Computed values

[DFT-PBEsol] tetragonal MgTi4N5 (I4/m): mean atomic volume = 9 Å3/atom
[DFT-r2SCAN] hexagonal MnBe3 (P63/mmc): mean atomic volume = 9 Å3/atom